{"formula": "amorphous La0.49Zr0.24Sr0.21Hf0.06Ox", "xc": "r²SCAN+rVV10", "remark": "a learned potential made the glass", "density [g/cm3]": 5.751, "Young's modulus of elasticity [GPa]": 83.2, "avg. CN of cations": 6.20, "average bond length [angstrom]": 2.375, "energy of formation ΔE_f [eV per atom]": -3.59}
{"formula": "amorphous Ge–As–Te (16 at.% Ge, 50 at.% As and 34 at.% Te)", "xc": "r²SCAN+rVV10", "remark": "a learned potential made the glass", "density [g/cm3]": 5.197, "Young's modulus of elasticity [GPa]": 24.7, "average coordination number": 2.83, "average bond length [angstrom]": 2.568, "energy of formation ΔE_f [eV per atom]": 0.0982}
{"formula": "amorphous La0.63Zr0.16Hf0.12Ti0.09Ox", "xc": "r²SCAN+rVV10", "remark": "a learned potential made the glass", "density [g/cm3]": 6.308, "Young's modulus of elasticity [GPa]": 99.4, "avg. CN of cations": 6.56, "average bond length [angstrom]": 2.346, "energy of formation ΔE_f [eV per atom]": -3.72}
{"formula": "amorphous Zn0.54Ge0.3Mg0.09Ga0.07Ox", "xc": "r²SCAN+rVV10", "remark": "a learned potential made the glass", "density [g/cm3]": 4.978, "Young's modulus of elasticity [GPa]": 88.3, "avg. CN of cations": 4.42, "average bond length [angstrom]": 1.927, "energy of formation ΔE_f [eV per atom]": -1.79}
{"formula": "amorphous arsenic-sulfur (40 at.% As and 60 at.% S)", "xc": "r²SCAN+rVV10", "remark": "a learned potential made the glass", "density [g/cm3]": 3.088, "Young's modulus of elasticity [GPa]": 15.0, "average coordination number": 2.40, "average bond length [angstrom]": 2.284, "energy of formation ΔE_f [eV per atom]": -0.0656}
{"formula": "amorphous Ta78Ti17Hf5 oxide", "xc": "r²SCAN+rVV10", "remark": "a learned potential made the glass", "density [g/cm3]": 7.071, "Young's modulus of elasticity [GPa]": 101, "avg. CN of cations": 5.70, "average bond length [angstrom]": 1.965, "energy of formation ΔE_f [eV per atom]": -3.10}
{"formula": "amorphous Ga30Ge8Te54Se8", "xc": "r²SCAN+rVV10", "remark": "a learned potential made the glass", "density [g/cm3]": 5.308, "Young's modulus of elasticity [GPa]": 28.0, "average coordination number": 3.07, "average bond length [angstrom]": 2.647, "energy of formation ΔE_f [eV per atom]": -0.242}
{"formula": "amorphous tin zinc indium oxide (Sn0.71Zn0.15In0.14O1.78)", "xc": "r²SCAN+rVV10", "remark": "a learned potential made the glass", "density [g/cm3]": 6.431, "Young's modulus of elasticity [GPa]": 119, "avg. CN of cations": 5.57, "average bond length [angstrom]": 2.069, "energy of formation ΔE_f [eV per atom]": -1.73}
{"formula": "amorphous Si-O-N (N/(N+O) = 0.65)", "xc": "r²SCAN+rVV10", "remark": "a learned potential made the glass", "density [g/cm3]": 2.853, "Young's modulus of elasticity [GPa]": 193, "avg. CN of cations": 4.03, "average bond length [angstrom]": 1.711, "energy of formation ΔE_f [eV per atom]": -1.63}
{"formula": "amorphous Nb0.63Si0.24La0.13Ox", "xc": "r²SCAN+rVV10", "remark": "a learned potential made the glass", "density [g/cm3]": 4.113, "Young's modulus of elasticity [GPa]": 63.7, "avg. CN of cations": 5.38, "average bond length [angstrom]": 1.990, "energy of formation ΔE_f [eV per atom]": -2.98}
{"formula": "amorphous As–Sb–Se (24 at.% As, 10 at.% Sb and 66 at.% Se)", "xc": "a learned potential", "density [g/cm3]": 4.510, "number density (ρ_N) [atoms/nm³]": 33.01}
{"formula": "amorphous Zr69Ti31 oxide", "xc": "r²SCAN+rVV10", "remark": "a learned potential made the glass", "density [g/cm3]": 5.031, "Young's modulus of elasticity [GPa]": 142, "avg. CN of cations": 6.32, "average bond length [angstrom]": 2.082, "energy of formation ΔE_f [eV per atom]": -3.55}
{"formula": "amorphous TaHfOx (Ta:Hf = 84:16)", "xc": "r²SCAN+rVV10", "remark": "a learned potential made the glass", "density [g/cm3]": 7.834, "Young's modulus of elasticity [GPa]": 107, "avg. CN of cations": 5.78, "average bond length [angstrom]": 1.987, "energy of formation ΔE_f [eV per atom]": -3.12}
{"formula": "amorphous Sb–Te–S (49 at.% Sb, 32 at.% Te and 19 at.% S)", "xc": "r²SCAN+rVV10", "remark": "a learned potential made the glass", "density [g/cm3]": 5.475, "Young's modulus of elasticity [GPa]": 22.9, "average coordination number": 2.67, "average bond length [angstrom]": 2.784, "energy of formation ΔE_f [eV per atom]": -0.0419}
{"formula": "amorphous Al-La-Hf-Zr-O-N (cation ratio Al:La:Hf:Zr = 60:28:6:6, N/(N+O) = 0.44)", "xc": "r²SCAN+rVV10", "remark": "a learned potential made the glass", "density [g/cm3]": 4.921, "Young's modulus of elasticity [GPa]": 126, "avg. CN of cations": 4.97, "average bond length [angstrom]": 2.137, "energy of formation ΔE_f [eV per atom]": -2.52}
{"formula": "amorphous As49Se51", "xc": "r²SCAN+rVV10", "remark": "a learned potential made the glass", "density [g/cm3]": 4.468, "Young's modulus of elasticity [GPa]": 17.0, "average coordination number": 2.49, "average bond length [angstrom]": 2.439, "energy of formation ΔE_f [eV per atom]": -0.0184}
{"formula": "amorphous Al0.4Hf0.34Ta0.14Ti0.12Ox", "xc": "r²SCAN+rVV10", "remark": "a learned potential made the glass", "density [g/cm3]": 6.553, "Young's modulus of elasticity [GPa]": 144, "avg. CN of cations": 5.61, "average bond length [angstrom]": 1.972, "energy of formation ΔE_f [eV per atom]": -3.37}
{"formula": "Fe–Co–Zr glass (46 at.% Fe, 34 at.% Co and 20 at.% Zr)", "xc": "r²SCAN", "remark": "a learned potential made the glass", "density [g/cm3]": 7.784, "average coordination number": 12.4, "average bond length [angstrom]": 2.686, "energy of formation ΔE_f [eV per atom]": -0.00442}
{"formula": "amorphous Ge33Te67", "xc": "r²SCAN+rVV10", "remark": "a learned potential made the glass", "density [g/cm3]": 5.430, "Young's modulus of elasticity [GPa]": 22.8, "average coordination number": 2.72, "average bond length [angstrom]": 2.681, "energy of formation ΔE_f [eV per atom]": 0.0559}
{"formula": "W–Al glass (72 at.% W and 28 at.% Al)", "xc": "r²SCAN", "remark": "a learned potential made the glass", "density [g/cm3]": 14.59, "average coordination number": 12.5, "average bond length [angstrom]": 2.836, "energy of formation ΔE_f [eV per atom]": 0.242}
{"formula": "amorphous Nb0.68Si0.32Ox", "xc": "r²SCAN+rVV10", "remark": "a learned potential made the glass", "density [g/cm3]": 3.524, "Young's modulus of elasticity [GPa]": 60.6, "avg. CN of cations": 4.91, "average bond length [angstrom]": 1.851, "energy of formation ΔE_f [eV per atom]": -2.86}
{"formula": "amorphous B0.31Si0.3Zn0.27Al0.12Ox", "xc": "r²SCAN+rVV10", "remark": "a learned potential made the glass", "density [g/cm3]": 2.969, "Young's modulus of elasticity [GPa]": 60.8, "avg. CN of cations": 3.83, "average bond length [angstrom]": 1.697, "energy of formation ΔE_f [eV per atom]": -2.54}
{"formula": "amorphous Si-Mg-O-N (cation ratio Si:Mg = 63:37, N/(N+O) = 0.55)", "xc": "r²SCAN+rVV10", "remark": "a learned potential made the glass", "density [g/cm3]": 2.865, "Young's modulus of elasticity [GPa]": 153, "avg. CN of cations": 4.23, "average bond length [angstrom]": 1.858, "energy of formation ΔE_f [eV per atom]": -1.92}
{"formula": "amorphous B70Si24Sr6 oxide", "xc": "r²SCAN+rVV10", "remark": "a learned potential made the glass", "density [g/cm3]": 2.194, "Young's modulus of elasticity [GPa]": 33.5, "avg. CN of cations": 3.57, "average bond length [angstrom]": 1.605, "energy of formation ΔE_f [eV per atom]": -2.69}